* Au2Cr (Fmmm): PBEsol+DMFT largest local d moment surviving at long times in the paramagnet 4.381 Bohr magnetons, largest instantaneous d-shell moment m_inst 4.458 Bohr magnetons
* C4MoTa3 (Pmmm): PBEsol+DMFT largest local d moment surviving at long times in the paramagnet 0.127 Bohr magnetons, largest instantaneous d-shell moment m_inst 1.736 Bohr magnetons, quasiparticle mass enhancement 1.052
* FeIn2Mn (P4/mmm): PBEsol+DMFT largest local d moment surviving at long times in the paramagnet 3.214 Bohr magnetons, largest instantaneous d-shell moment m_inst 3.423 Bohr magnetons
* HfTiAu2 (P4mm): PBEsol+DMFT largest local d moment surviving at long times in the paramagnet 0.125 Bohr magnetons, largest instantaneous d-shell moment m_inst 1.647 Bohr magnetons, quasiparticle mass enhancement 1.091
* CrMn2Ni (Fm-3m), (001)-plane biaxial strain: +3.6%, cell clamped out of plane: PBEsol+DMFT largest local d moment surviving at long times in the paramagnet 2.432 Bohr magnetons, largest instantaneous d-shell moment m_inst 2.992 Bohr magnetons
* In2Ni (Fm-3m), +2% (001) biaxial strain: PBEsol+DMFT largest local d moment surviving at long times in the paramagnet 0.044 Bohr magnetons, largest instantaneous d-shell moment m_inst 0.951 Bohr magnetons, quasiparticle mass enhancement 1.158
* BaMn2As2O (P4/mmm): PBEsol+DMFT largest local d moment surviving at long times in the paramagnet 3.585 Bohr magnetons, largest instantaneous d-shell moment m_inst 3.762 Bohr magnetons
* LiPd2Pt (P4/mmm): PBEsol+DMFT largest local d moment surviving at long times in the paramagnet 0.058 Bohr magnetons, largest instantaneous d-shell moment m_inst 0.716 Bohr magnetons, quasiparticle mass enhancement 1.070
* HfN3TiV (P3m1), -1.6% (0001) biaxial strain: PBEsol+DMFT largest local d moment surviving at long times in the paramagnet 1.186 Bohr magnetons, largest instantaneous d-shell moment m_inst 2.087 Bohr magnetons, quasiparticle mass enhancement 2.315
* Al3Fe2Mn (Cmmm): PBEsol+DMFT largest local d moment surviving at long times in the paramagnet 2.653 Bohr magnetons, largest instantaneous d-shell moment m_inst 3.008 Bohr magnetons
* BiMnRu2 (Fm-3m): PBEsol+DMFT largest local d moment surviving at long times in the paramagnet 3.753 Bohr magnetons, largest instantaneous d-shell moment m_inst 3.878 Bohr magnetons
* GaNi2Zn (Fm-3m): PBEsol+DMFT largest local d moment surviving at long times in the paramagnet 0.064 Bohr magnetons, largest instantaneous d-shell moment m_inst 0.939 Bohr magnetons, quasiparticle mass enhancement 1.268
* CaMnSi2O6 (R-3), -2% uniaxial strain along [11-20]: PBEsol+DMFT largest local d moment surviving at long times in the paramagnet 4.869 Bohr magnetons, largest instantaneous d-shell moment m_inst 4.882 Bohr magnetons
* CaNiCuSi2 (I-4m2): PBEsol+DMFT largest local d moment surviving at long times in the paramagnet 0.064 Bohr magnetons, largest instantaneous d-shell moment m_inst 0.962 Bohr magnetons, quasiparticle mass enhancement 1.110
* RbFeSe2 (I-4m2): PBEsol+DMFT (remark: not the ground state) largest local d moment surviving at long times in the paramagnet 1.898 Bohr magnetons, largest instantaneous d-shell moment m_inst 2.453 Bohr magnetons, quasiparticle mass enhancement 3.231
* FePd2Cu (P4/mmm): PBEsol+DMFT largest local d moment surviving at long times in the paramagnet 2.880 Bohr magnetons, largest instantaneous d-shell moment m_inst 3.005 Bohr magnetons